{"compound": "Cs4 In4 Po3 Te1", "space_group": "Cm, no. 8", "method": "PET-MAD-S 1.6 (machine-learned potential)", "formation energy [eV per atom]": -0.8}
{"compound": "indium arsenide (InAs)", "space_group": "P63/mmc, no. 194", "method": "HSE06", "density of states within about 0.2 eV of the Fermi level [states/eV per atom]": 0.292, "mean Fermi velocity [10⁵ m/s]": 8.739}
{"compound": "Ti5Pb3", "space_group": "P63/mcm", "system": "+2.4% uniaxial strain along [0001]", "method": "PET-OMat-S (machine-learned potential)", "volume [Å³ per atom]": 21}
{"compound": "intermetallic Zr2Nb2AlGa", "space_group": "I4mm, no. 107", "method": "PBEsol", "density of states within about 0.4 eV of the Fermi level [states/eV per atom]": 0.850, "energy relative to the P4/nmm order [meV/atom]": 1.822}
{"compound": "tantalum tungsten vanadium telluride (Ta2WVTe8)", "space_group": "P3m1, no. 156", "method": "r²SCAN+rVV10", "volume [Å³ per atom]": 27}
{"compound": "ZnY2SnN4", "space_group": "I-42m", "method": "rVV10", "volume [Å³ per atom]": 16}
{"compound": "As1 Ga2 Sb1", "space_group": "R3m, no. 160", "system": "+1% (10-10) biaxial strain", "method": "PBEsol", "theoretical band gap [eV]": 0.0, "expt.": "unstrained GaAs0.5Sb0.5 (alloy, F-43m): band gap 0.81 eV"}
{"compound": "scandium gallium aluminum nitride (Sc2GaAlN4)", "space_group": "I-4, no. 82", "system": "-1.5% axial strain in the [110] direction", "method": "r²SCAN", "remark": "without LO-TO splitting", "highest zone-center phonon frequency [cm⁻¹]": 663}